{"compound": "gaseous ZrFCl2", "system": "name: dichlorofluorozirconium", "method": "G0W0@ωB97X-D3(BJ)//ωB97X-D3(BJ)", "remark": "not checked against measurements", "binding energy of occupied level 1 (counted from the highest, with levels of like energy grouped) [eV]": 8.2, "binding energy of occupied level 2 (counted from the highest, with levels of like energy grouped) [eV]": 12.3, "binding energy of occupied level 3 (counted from the highest, with levels of like energy grouped) [eV]": 12.5, "binding energy of occupied level 4 (counted from the highest, with levels of like energy grouped) [eV]": 13.0, "binding energy of occupied level 5 (counted from the highest, with levels of like energy grouped) [eV]": 13.5, "binding energy of occupied level 6 (counted from the highest, with levels of like energy grouped) [eV]": 15.5}
{"compound": "gaseous SiCl(OMe)3", "system": "name: chlorotrimethoxysilane", "method": "G0W0@ωB97X-D3(BJ)//ωB97X-D3(BJ)", "binding energy of occupied level 1 (counted from the highest, with levels of like energy grouped) [eV]": 11.3, "binding energy of occupied level 2 (counted from the highest, with levels of like energy grouped) [eV]": 11.6, "binding energy of occupied level 3 (counted from the highest, with levels of like energy grouped) [eV]": 12.0, "binding energy of occupied level 4 (counted from the highest, with levels of like energy grouped) [eV]": 12.1, "binding energy of occupied level 5 (counted from the highest, with levels of like energy grouped) [eV]": 12.4, "binding energy of occupied level 6 (counted from the highest, with levels of like energy grouped) [eV]": 14.5}
{"compound": "gaseous GeMe3(NC4H8)", "system": "name: trimethyl(pyrrolidino)germane", "method": "G0W0@ωB97X-D3(BJ)//ωB97X-D3(BJ)", "binding energy of occupied level 1 (counted from the highest, with levels of like energy grouped) [eV]": 8.1, "binding energy of occupied level 2 (counted from the highest, with levels of like energy grouped) [eV]": 10.6, "binding energy of occupied level 3 (counted from the highest, with levels of like energy grouped) [eV]": 11.1, "binding energy of occupied level 4 (counted from the highest, with levels of like energy grouped) [eV]": 11.6, "binding energy of occupied level 5 (counted from the highest, with levels of like energy grouped) [eV]": 12.0, "binding energy of occupied level 6 (counted from the highest, with levels of like energy grouped) [eV]": 12.9}
{"compound": "gaseous W(CO)4(py)", "system": "name: tetracarbonyl(pyridine)tungsten", "method": "G0W0@ωB97X-D3(BJ)//ωB97X-D3(BJ)", "remark": "not checked against measurements", "binding energy of occupied level 1 (counted from the highest, with levels of like energy grouped) [eV]": 7.0, "binding energy of occupied level 2 (counted from the highest, with levels of like energy grouped) [eV]": 7.2, "binding energy of occupied level 3 (counted from the highest, with levels of like energy grouped) [eV]": 7.4, "binding energy of occupied level 4 (counted from the highest, with levels of like energy grouped) [eV]": 10.9, "binding energy of occupied level 5 (counted from the highest, with levels of like energy grouped) [eV]": 11.8, "binding energy of occupied level 6 (counted from the highest, with levels of like energy grouped) [eV]": 12.3}
{"compound": "gaseous Mo(PhEt)(CO)2", "system": "name: dicarbonyl(ethylbenzene)molybdenum", "method": "G0W0@ωB97X-D3(BJ)//ωB97X-D3(BJ)", "remark": "not checked against measurements", "binding energy of occupied level 1 (counted from the highest, with levels of like energy grouped) [eV]": 6.9, "binding energy of occupied level 2 (counted from the highest, with levels of like energy grouped) [eV]": 7.1, "binding energy of occupied level 3 (counted from the highest, with levels of like energy grouped) [eV]": 10.3, "binding energy of occupied level 4 (counted from the highest, with levels of like energy grouped) [eV]": 10.6, "binding energy of occupied level 5 (counted from the highest, with levels of like energy grouped) [eV]": 12.4, "binding energy of occupied level 6 (counted from the highest, with levels of like energy grouped) [eV]": 12.7}
{"compound": "gaseous Ta(O)H(OiPr)2", "system": "name: hydridodiisopropoxooxotantalum", "method": "G0W0@ωB97X-D3(BJ)//ωB97X-D3(BJ)", "remark": "not checked against measurements", "binding energy of occupied level 1 (counted from the highest, with levels of like energy grouped) [eV]": 10.7, "binding energy of occupied level 2 (counted from the highest, with levels of like energy grouped) [eV]": 10.8, "binding energy of occupied level 3 (counted from the highest, with levels of like energy grouped) [eV]": 11.1, "binding energy of occupied level 4 (counted from the highest, with levels of like energy grouped) [eV]": 11.1, "binding energy of occupied level 5 (counted from the highest, with levels of like energy grouped) [eV]": 11.6, "binding energy of occupied level 6 (counted from the highest, with levels of like energy grouped) [eV]": 11.8}
{"compound": "gaseous AlCl3(CO)", "system": "name: carbonyltrichloroaluminium", "method": "G0W0@ωB97X-D3(BJ)//ωB97X-D3(BJ)", "binding energy of occupied level 1 (counted from the highest, with levels of like energy grouped) [eV]": 11.7}
{"compound": "gaseous HfCl2(NH2)", "system": "name: amidodichlorohafnium", "method": "G0W0@ωB97X-D3(BJ)//ωB97X-D3(BJ)", "remark": "not checked against measurements", "binding energy of occupied level 1 (counted from the highest, with levels of like energy grouped) [eV]": 7.3, "binding energy of occupied level 2 (counted from the highest, with levels of like energy grouped) [eV]": 10.6, "binding energy of occupied level 3 (counted from the highest, with levels of like energy grouped) [eV]": 12.1, "binding energy of occupied level 4 (counted from the highest, with levels of like energy grouped) [eV]": 12.2, "binding energy of occupied level 5 (counted from the highest, with levels of like energy grouped) [eV]": 12.7, "binding energy of occupied level 6 (counted from the highest, with levels of like energy grouped) [eV]": 13.3}
{"compound": "gaseous HfCl3(OEt)", "system": "name: trichloro(ethoxo)hafnium", "method": "G0W0@ωB97X-D3(BJ)//ωB97X-D3(BJ)", "remark": "not checked against measurements", "binding energy of occupied level 1 (counted from the highest, with levels of like energy grouped) [eV]": 11.5, "binding energy of occupied level 2 (counted from the highest, with levels of like energy grouped) [eV]": 11.7, "binding energy of occupied level 3 (counted from the highest, with levels of like energy grouped) [eV]": 12.2, "binding energy of occupied level 4 (counted from the highest, with levels of like energy grouped) [eV]": 12.3, "binding energy of occupied level 5 (counted from the highest, with levels of like energy grouped) [eV]": 12.7, "binding energy of occupied level 6 (counted from the highest, with levels of like energy grouped) [eV]": 13.0}
{"compound": "gaseous InMe2(GeH3)", "system": "name: (germyl)dimethylindium", "method": "G0W0@ωB97X-D3(BJ)//ωB97X-D3(BJ)", "binding energy of occupied level 1 (counted from the highest, with levels of like energy grouped) [eV]": 8.9}
{"compound": "gaseous NMe", "system": "name: methylnitrogen", "method": "G0W0@ωB97X-D3(BJ)//ωB97X-D3(BJ)", "remark": "not checked against measurements", "binding energy of occupied level 1 (counted from the highest, with levels of like energy grouped) [eV]": 11.3, "binding energy of occupied level 2 (counted from the highest, with levels of like energy grouped) [eV]": 12.5, "binding energy of occupied level 3 (counted from the highest, with levels of like energy grouped) [eV]": 13.9, "binding energy of occupied level 4 (counted from the highest, with levels of like energy grouped) [eV]": 15.4, "binding energy of occupied level 5 (counted from the highest, with levels of like energy grouped) [eV]": 16.4, "binding energy of occupied level 6 (counted from the highest, with levels of like energy grouped) [eV]": 19.9}
{"compound": "gaseous CH2", "system": "name: methylene", "method": "G0W0@ωB97X-D3(BJ)//ωB97X-D3(BJ)", "remark": "not checked against measurements", "binding energy of occupied level 1 (counted from the highest, with levels of like energy grouped) [eV]": 10.3, "binding energy of occupied level 2 (counted from the highest, with levels of like energy grouped) [eV]": 11.4, "binding energy of occupied level 3 (counted from the highest, with levels of like energy grouped) [eV]": 15.8, "binding energy of occupied level 4 (counted from the highest, with levels of like energy grouped) [eV]": 16.6, "binding energy of occupied level 5 (counted from the highest, with levels of like energy grouped) [eV]": 20.5, "binding energy of occupied level 6 (counted from the highest, with levels of like energy grouped) [eV]": 22.7}
{"compound": "gaseous VOF2", "system": "name: difluorooxovanadium", "method": "G0W0@ωB97X-D3(BJ)//ωB97X-D3(BJ)", "remark": "not checked against measurements", "binding energy of occupied level 1 (counted from the highest, with levels of like energy grouped) [eV]": 10.9, "binding energy of occupied level 2 (counted from the highest, with levels of like energy grouped) [eV]": 13.5, "binding energy of occupied level 3 (counted from the highest, with levels of like energy grouped) [eV]": 14.1, "binding energy of occupied level 4 (counted from the highest, with levels of like energy grouped) [eV]": 14.2, "binding energy of occupied level 5 (counted from the highest, with levels of like energy grouped) [eV]": 15.4, "binding energy of occupied level 6 (counted from the highest, with levels of like energy grouped) [eV]": 15.8}
{"compound": "gaseous CClI2", "system": "name: chlorodiiodomethyl radical", "method": "G0W0@ωB97X-D3(BJ)//ωB97X-D3(BJ)", "remark": "not checked against measurements", "binding energy of occupied level 1 (counted from the highest, with levels of like energy grouped) [eV]": 8.0, "binding energy of occupied level 2 (counted from the highest, with levels of like energy grouped) [eV]": 9.8, "binding energy of occupied level 3 (counted from the highest, with levels of like energy grouped) [eV]": 10.0, "binding energy of occupied level 4 (counted from the highest, with levels of like energy grouped) [eV]": 10.3, "binding energy of occupied level 5 (counted from the highest, with levels of like energy grouped) [eV]": 10.7, "binding energy of occupied level 6 (counted from the highest, with levels of like energy grouped) [eV]": 11.5}
{"compound": "gaseous SiMe2(OH)", "system": "name: hydroxodimethylsilicon", "method": "G0W0@ωB97X-D3(BJ)//ωB97X-D3(BJ)", "remark": "not checked against measurements", "binding energy of occupied level 1 (counted from the highest, with levels of like energy grouped) [eV]": 7.6, "binding energy of occupied level 2 (counted from the highest, with levels of like energy grouped) [eV]": 10.9, "binding energy of occupied level 3 (counted from the highest, with levels of like energy grouped) [eV]": 11.2, "binding energy of occupied level 4 (counted from the highest, with levels of like energy grouped) [eV]": 12.3, "binding energy of occupied level 5 (counted from the highest, with levels of like energy grouped) [eV]": 12.7, "binding energy of occupied level 6 (counted from the highest, with levels of like energy grouped) [eV]": 13.1}
{"compound": "gaseous Ta(O)Me", "system": "name: methyloxotantalum", "method": "G0W0@ωB97X-D3(BJ)//ωB97X-D3(BJ)", "remark": "not checked against measurements; spin-contaminated", "binding energy of occupied level 1 (counted from the highest, with levels of like energy grouped) [eV]": 7.5, "binding energy of occupied level 2 (counted from the highest, with levels of like energy grouped) [eV]": 11.0, "binding energy of occupied level 3 (counted from the highest, with levels of like energy grouped) [eV]": 12.1, "binding energy of occupied level 4 (counted from the highest, with levels of like energy grouped) [eV]": 12.4, "binding energy of occupied level 5 (counted from the highest, with levels of like energy grouped) [eV]": 14.6, "binding energy of occupied level 6 (counted from the highest, with levels of like energy grouped) [eV]": 22.3}